formula; space group; system; functional; remark; result
rutile TiO2; P42/mnm; interstitial N; r2SCAN with HSE06 band edges; "a lower state may be missing; the host's gap is unsure"; "trap level E_t − E_v (-1/+3) 1.82 eV; trap depth E_c − E_t (-1/+3) 1.56 eV; trap level E_t − E_v (-3/-1) 2.63 eV; trap depth E_c − E_t (-3/-1) 0.75 eV"
TiC (titanium(IV) carbide); Fm-3m, cubic; randomly distributed C vacancies, 2.9 defects per 100 lattice sites, i.e. 6% of the C sublattice; r2SCAN on PBEsol geometries; -; g(E_F), electronic density of states per atom at the Fermi level 0.15 states/(eV atom)
2H-molybdenum(IV) selenide; -; Cl at an interstitial site, Δμ_i = 0 for all elements, relative to the elemental phases; HSE06 hybrid DFT; "a lower state may be missing; not checked against measurements"; "formation energy for E_F in the middle of the band gap 2.19 eV; equilibrium charge state for a mid-gap Fermi level -1 e; formation energy E_f of the defect with charge +1 for a Fermi level at the top of the valence band 2.37 eV; formation energy E_f of the defect with charge -1 for a Fermi level at the top of the valence band 2.90 eV"
aqueous conversion of [Si(C2O4)2(OH)(H2O)]⁻ (octahedral, singlet, ligand bound by 4 carboxyl O) to [Si(C2O4)2(OH)]⁻ (trigonal bipyramidal, singlet, ligand bound by 4 carboxyl O); -; "balanced by liquid water; ligand, in any protonation state: oxalate"; r2SCAN-D4/SMD//B3LYP-D4 with no outer waters; not checked against measurements; Gibbs energy change under standard-state conditions at 25 °C -2.4 kJ mol⁻¹
amorphous Si3N4 with 4.3 NH2 and 4.3 NH per nm²; -; "reaction N-H* + HfCp2Cl2 → N-Hf(C5H5)2Cl* + HCl (HfCp2Cl2 = dichlorobis(cyclopentadienyl)hafnium) at a full inhibitor layer of acetylacetone (enol) (bound by Hacac + NH2* → C5H7O2* + NH3; 3.4 per nm²), less one molecule per cell,, 1.16 nm² cell"; r2SCAN+rVV10; "not checked against measurements; from a constrained structure, not a true saddle; its edge-sharing tetrahedra may be unusually reactive; one patch of a glass that a learned potential made; the products lie above the transition state; the slab has a lower form"; "transition-state level, with the zero of energy at the separated reactants 1.77 eV; ΔE_TS = E_TS(with inhibitor) − E_TS(without inhibitor), best site on each surface 1.78 eV"
free-standing ZrO2 slab (parent phase: polar orthorhombic Pca21, orientation: (101), cation layers: 8); -; P_s along c, 2 × (F⁻ adsorbed on the + face, F replacing O on the − face) per cell of area 37 Å²; r2SCAN+rVV10; not checked against measurements; "E_rel of the parent crystal (reference: bulk monoclinic P21/c) 34.8 meV per cation; E_vac(P+ face) − E_vac(P− face) 1.77 eV; IE shift vs. bare film (from bulk E_v, avg. of both faces) -0.01 eV"
the gas-phase dissociative electron attachment e⁻ + W(CO)4(SMe2) → W(CO)4⁻ + Me2S; -; -; B2GP-PLYP-D3(BJ)//ωB97X-D3(BJ); not checked against measurements; E_th (thermochemical, 0 K) -0.06 eV
amorphous InGaZnO4 of low density (5.53 g/cm³); -; "In atom (bonded to 4 O; 3.39 Å from the defect) at an O vacancy (charge 0; the missing O was bonded to 1 In, 1 Ga and 1 Zn; nearest metals Zn at 2.2 Å, In at 2.2 Å, Ga at 2.6 Å, Zn at 3.2 Å and Zn at 3.3 Å)"; HSE06 on r2SCAN geometries; "such values missed their lab check, which had only other elements; a learned potential made the glass; it may ionize in a larger cell; the sign means little, as η is near 1"; C_Q (e²qQ/h) of ¹¹⁵In -307 MHz
perovskite SrHfO3 with 1 Y for Hf and 1 F for O in 8 formula units; -; lowest arrangement found, stress-free, space group P1, pseudocubic axes a ≤ b ≤ c, single domain at 0 K and fixed strain; DFT-LDA; not checked against measurements; "a-axis large-signal dielectric constant κ for a ±1 MV/cm field swing 29.9; polarization change ΔP along a under 1 MV/cm applied in the dielectrically stiffer sense 2.55 μC/cm²; dielectric energy density under 1 MV/cm applied in the less polarizable sense along a 1.28 J/cm³; electric-field-induced polarisation at 1 MV/cm along the softer of the ±a directions 2.56 μC/cm²; energy storage density at 1 MV/cm along the a axis, in the softer sense 1.28 J/cm³"
hydroxylated β-Ga2O3(010), with 5.8 terminal OH and 5.8 bridging OH per nm²; -; "reaction (O)2GaMe* + H2O → (O)2Ga(OH)* + CH4 (co-reactant's ligand exchange; following O-H* + GaMe3 → O-GaMe2* + CH4 and then O-H* + O-GaMe2* → (O)2GaMe* + CH4; the grafted Ga is bonded to two O and two OH of the surface), 1.37 nm² cell"; RPBE//r2SCAN+rVV10; "r2SCAN+rVV10 missed its lab check on barriers; a higher saddle may lie on the way; a lower path may exist; the barrier may be largely the molecule's release from another site"; "surface reaction barrier from the adsorbed reactant, E_act 1.46 eV; ΔE‡ measured from the infinitely separated reactants 1.08 eV; reverse reaction barrier relative to the adsorbed product state 1.19 eV"
Br-adsorbed Si(100) (θ = 6.8 Br/nm², clean starting surface: p(2×2), buckled dimers); -; reaction 1/2 Br2(g) → Br(surface), 1.18 nm^2 surface supercell; rev-vdW-DF2//r2SCAN+rVV10; r2SCAN+rVV10 missed its lab check on metals; "average reaction energy from zero to this coverage -2.24 eV; average ΔE of reaction over the coverage range from 5.1 per nm² to the present coverage -2.21 eV"
TiN(001)/m-ZrO2(010)/TiN(001) stack with 5.5 extra O atoms per nm²; -; "O atom (bonded to 1 H at 1.02 Å, 1 Ti at 2.02 Å and 1 Zr at 2.06 Å; bonded to the added H; 2.0 Å into the monoclinic ZrO2(010) from the electrode's outer plane) at H on O's site (2.0 Å into the monoclinic ZrO2(010) from the electrode's outer plane) in a stack"; LAK ΔSCF on r2SCAN geometries; "atoms' shifts narrowly missed their lab check; one small model of the interface; includes a wider rearrangement of the stack; atoms move off their sites; the oxide's binding energies are probably too high"; O 1s core-level binding energy referenced to E_F and calibrated against one experimental peak 531.04 eV
a-Al2O3/a-SiO2 interface with a nearby oxygen vacancy; -; 0.6 Å into the amorphous Al2O3 from interface 1, total charge +2, reaction: H in the O vacancy + H on a nearby anion → the vacancy + H2; HSE06 + transition-state theory with a kT/h prefactor; "one path at one site in one model; the H2 is bound to the site; not checked against measurements"; "log10 of the forward rate constant (s⁻¹) from the ZPE-corrected barrier at 125 °C 0.6; log10 of the forward rate constant (s⁻¹) from the ZPE-corrected barrier at 400 °C 5.9"
amorphous In-Ga-Zn oxide (In:Ga:Zn = 10:1:1); -; "In atom (neighbours O at 2.12, 2.13, 2.15, 2.19 and 2.37 Å; nearest metal In at 3.38 Å; 2.23 Å from the defect) at an O vacancy (charge +1; the missing O was bonded to 3 In; nearest metals In at 1.7 Å, In at 2.2 Å, In at 2.3 Å, In at 3.2 Å and In at 3.6 Å)"; HSE06 on r2SCAN geometries; "not checked against measurements; a learned potential made the glass; this method's Ga and In couplings were 30 to 70% too small in two measured radicals; the isotropic part lacks core polarization; this form is never the stable one in HSE06"; "a_iso(¹¹⁵In) 237 MHz; principal value of A(¹¹⁵In) with the smallest magnitude 219 MHz; second-strongest principal hyperfine coupling to the indium-115 nucleus 220 MHz; principal ¹¹⁵In hyperfine coupling constant of greatest magnitude 273 MHz"
bare α-Al2O3(0001); -; recoil ejection of Al from the surface, kick 25° from the outward normal at a random open azimuth to the Al atom, which has 3 Al-O bonds to the surface and is outermost, 1.37 nm² cell at 0 K; r2SCAN molecular dynamics; "not checked against measurements; from the kinematics of one elastic head-on hit from behind, so not a sputtering threshold"; "binary-collision lower limit on the He ion energy needed for the threshold recoil 40.1 eV; binary-collision lower limit on the Ne ion energy needed for the threshold recoil 18.4 eV; binary-collision lower limit on the Ar ion energy needed for the threshold recoil 18.7 eV; binary-collision lower limit on the Kr ion energy needed for the threshold recoil 24.5 eV; binary-collision lower limit on the Xe ion energy needed for the threshold recoil 31.9 eV; electron beam energy at the knock-on threshold 187 keV"
SiCl3N(CH3)2 adsorbed on the Si-terminated (10-11) surface of hexagonal MoSi2; -; -; rev-vdW-DF2; -; "d(C–N) in the adsorbate 1.47 Å; d(N–Si) in the adsorbate 1.71 Å; maximum Si-Cl bond length within the adsorbate 2.06 Å"
H-terminated Si0.5Ge0.5(100)-(2×1) (one H per dimer atom); -; "F atom (in C5H3F6O2; bonded to C; one of 6 alike) of reacted hexafluoroacetylacetone (enol) (turned into C5H3F6O2 (with H from the slab, on Si)), adsorbed at a surface density of 0.82 × 10¹⁴ per cm²"; HSE06 ΔSCF on r2SCAN+rVV10 geometries; "not checked against measurements; one random arrangement of the alloy; other products may be lower"; F 1s binding energy minus that of F bonded to C in gaseous hexafluoroacetylacetone at 1.34 Å from its non-hydrogen neighbor -1.87 eV
Sn-for-In substitution with H introduced near the bixbyite In2O3(001)/amorphous Al2O3 heterointerface; -; 3.7 Å deep in bixbyite-phase In2O3, relative to interface 1; r2SCAN meta-GGA; "one site in one model; not checked against measurements"; reaction energy ΔE for passivation with a reservoir of H2 molecules and the Fermi level in the middle of the bixbyite In2O3 band gap (exothermic if ΔE < 0) -0.62 eV
Σ29 (423)[11-2] symmetric tilt grain boundary in bcc Nb; -; -; r2SCAN meta-GGA; not checked against measurements; "W_sep (to plain, relaxed crystal faces) 3.93 J/m^2; W_sep (perfect crystal, cleaved on the boundary planes) 5.02 J/m^2"
amorphous InGaZnO_x (In/Ga/Zn molar ratio 1/2/1); -; "Zn atom (bonded to 5 O; to 4 O without the defect; 2.32 Å from the defect) at interstitial H (charge +1; as a hydroxyl; nearest metals Zn at 2.3 Å, Ga at 2.5 Å, In at 2.7 Å, Zn at 2.8 Å and Ga at 3.0 Å)"; LAK on r2SCAN geometries; "such values missed their lab check; a learned potential made the glass; includes a lasting rearrangement of the glass; the sign means little, as η is near 1"; ⁶⁷Zn NQCC (C_Q) 22.8 MHz
MgO (magnesium monoxide); Fm-3m, cubic; primary knock-on magnesium atom, E_PKA = 117 eV, single run, coordination 6 O, 184-atom box, 0 K, recoil angle ≈3° to [100] and 3° to a PKA-to-neighbor bond vector, impact parameter b = 0.1 Å for O 2.1 Å ahead; r2SCAN meta-GGA; not checked against measurements; total formation energy of the relaxed residual defects 9.90 eV
tetragonal germanium(IV) oxide; -; missing O atom complexed with a missing Ge atom, charge -1, spin 1/2, about Cs symmetry, nucleus: O with 3 Ge at 1.87 to 1.92 Å, 2.65 Å from the atom with the most spin, mean of 2 alike; HSE06 hybrid DFT; -; "smallest-magnitude principal value of the ¹⁷O hyperfine tensor -0.14 MHz; ¹⁷O A-tensor eigenvalue of intermediate magnitude -0.40 MHz; oxygen-17 hyperfine interaction tensor eigenvalue farthest from zero -11.3 MHz; core-polarization contribution to the ¹⁷O isotropic hyperfine coupling constant 2.64 MHz"
rock-salt TiN(001) / Al-terminated θ-CuAl2(110) junction; -; bottom-to-top order, 12:5 surface-cell match, maximum strain 2.2%, 16° twist between close-packed rows of successive crystals; RPBE; "the same calculation in r2SCAN missed its lab check; an idealized interface; a lower structure may exist"; work of adhesion of CuAl2 on TiN 0.69 J/m^2
Al-for-Cu substitution at the metastable Σ5 (310)[001] STGB of θ-CuAl2; -; 1 antisite/0.91 nm²; RPBE; not checked against measurements; E_seg,min (from a substitutional site in bulk CuAl2, negative if bound) -0.21 eV
amorphous InGaZnO_x (In/Ga/Zn molar ratio 2/2/1); -; O atom (bonded to 1 In, 2 Ga and 1 Zn at 1.92 to 2.26 Å), defect-free, melt-quenched sample 2; LAK on r2SCAN geometries; "such values missed their lab check; a learned potential made the glass"; electric quadrupole coupling constant C_Q of the O-17 nucleus -2.43 MHz
bare Ru(0001); -; adsorbed atomic N, coverage 0.99 per nm²; r2SCAN on r2SCAN+rVV10 geometries; -; work function after adsorption 5.11 eV
wurtzite zinc monoxide; P6_3mc, hexagonal; Zn-site Fe, charge +1, spin 5/2, about C3v symmetry, nucleus: O with 4 Zn at 1.96 to 2.00 Å, 3.21 Å from the atom with the most spin; PBEsol on HSE06 geometries; -; "Fermi contact hyperfine coupling a_iso of ¹⁷O 0.27 MHz; axial component of the ¹⁷O hyperfine tensor, (A∥ − A_iso)/2 -0.23 MHz; e²qQ/h for ¹⁷O 0.26 MHz; spin density integrated over the atom's Voronoi cell 0.001 electrons"
one Ru atom on free-standing pristine monolayer 1H-MoSe2; -; -; HSE06+rVV10 on r2SCAN+rVV10 geometries; not checked against measurements; barrier to cross the sheet from its landing position 1.09 eV
Ta in place of Hf at the 180° domain wall on (100) in polar orthorhombic (Pca21) HfO2; -; with the tetragonal pattern kept and the polar layers in register, charge +1, defect at (0, 0, 0) of the non-polar parent's cell, one defect per 51 Å² of wall, wall moving with oxygen staying in its cation tetrahedron; HSE06 on r2SCAN+rVV10 geometries; "not checked against measurements; depends on the cell's width"; domain-wall propagation barrier in the absence of the defect, at equal wall area 0.337 eV
the gas-phase dissociative ionization e⁻ + SeH(SiMe3) → Se(SiMe3)⁺ + H + 2 e⁻; -; -; r2SCAN-D4//ωB97X-D3(BJ); not checked against measurements; E_th (thermochemical, 0 K) 11.62 eV
SiCl3F* → SiCl3* + F* on the Si-terminated NbSi2(10-12) surface; -; -; harmonic transition-state theory on r2SCAN+rVV10//rev-vdW-DF2; "the same calculation in rev-vdW-DF2 missed its lab check on barriers; the saddle is mainly another motion than the bond's breaking"; "log10 k_f(200 °C) in s⁻¹ 5.1; log10 k_f(300 °C) in s⁻¹ 6.3; log10 k_f(400 °C) in s⁻¹ 7.1; log₁₀(k_−1/s⁻¹), reverse step, per site with θ = 1 for each reacting adsorbate, T = 300 °C 2.6; log10 of the probability of reaction per surface impingement from the gas at 300 °C -6.7"
amorphous InGaZnO_x (In/Ga/Zn molar ratio 5/1/6); -; Zn atom (bonded to 4 O at 1.94 to 2.02 Å) (the lower in coupling of 2 such), defect-free, melt-quenched sample 2; r2SCAN meta-GGA; "such values missed their lab check; a learned potential made the glass"; "⁶⁷Zn NQCC (C_Q) -19.4 MHz; EFG asymmetry parameter η 0.83"